Simulation summary

formula & case & method & remark & C_Q (e²qQ/h) of ¹⁷O [MHz] \\
\hline
InGaZnO4 in the amorphous phase & O atom (bonded to 2 In, 1 Ga and 1 Zn; 3.05 Å from the defect) at an O vacancy (charge +2; the missing O was bonded to 2 In and 1 Zn; nearest metals In at 2.2 Å, Ga at 2.4 Å, Zn at 2.7 Å, Ga at 3.0 Å and In at 3.0 Å) & LAK on r2SCAN geometries & such values missed their lab check; a learned potential made the glass & 1.30 \\